DFT results

DFT (r2SCAN) predicts that amorphous In56Sn27Ga17 oxide (remark: a learned potential made the glass) has a static relative permittivity of 15.392.

DFT (r2SCAN) predicts that amorphous Si60Al18Zr13Mg9 oxide (remark: a learned potential made the glass) has a static relative permittivity of 6.221.

DFT (r2SCAN) gives amorphous Hf80Sc14Y6 oxide (remark: a learned potential made the glass) a static relative permittivity of 19.568.

DFT (r2SCAN) gives non-crystalline SiN:H (65 at.% Si, 25 at.% N and 10 at.% H, 2.243 g/cm3) (remark: a learned potential made the glass) a static relative permittivity of 12.174.

DFT (r2SCAN) predicts that non-crystalline Al21.5P9.9Si3.9O64.7 (remark: a learned potential made the glass) has a static relative permittivity of 5.566.

DFT (r2SCAN) gives non-crystalline Hf19.9La13.1Si2.5O64.5 (remark: a learned potential made the glass) a static relative permittivity of 21.191.

DFT (r2SCAN) predicts that non-crystalline Hf21.5Y8Zr5.2O65.3 (remark: a learned potential made the glass) has a static relative permittivity of 19.499.

DFT (r2SCAN) predicts that non-crystalline arsenic-tellurium-selenium (50 at.% As, 16 at.% Te and 34 at.% Se) (remark: a learned potential made the glass) has a static relative permittivity of 13.119.

r²SCAN+rVV10 predicts that amorphous Ge15Se50Te35 (remark: a learned potential made the glass) has a static relative permittivity of 15.2.

DFT (r2SCAN) predicts that non-crystalline SiB:H (12 at.% Si, 60 at.% B and 28 at.% H, 1.875 g/cm3) (remark: a learned potential made the glass) has a static relative permittivity of 9.868.

DFT (r2SCAN) predicts that amorphous Si58Al42 oxynitride with 41% N (remark: a learned potential made the glass) has a static relative permittivity of 7.103.

DFT (r2SCAN) gives non-crystalline Hf21.4Lu6.5Zr3.4Ta2.7O66 (remark: a learned potential made the glass) a static relative permittivity of 17.467.